DFT results

Formula  Symmetry  Functional  Bulk modulus K [GPa]
In2Al3As3Sb2  Imm2  PBEsol  58
In3Ga2As4Sb  R3m  PBEsol  55
PbZn3S2Se2  Cmm2  PET-OMat-S (machine-learned potential)  41
TeAsI  P3m1  PET-MAD-S 1.6+D3(BJ) (machine-learned potential)  23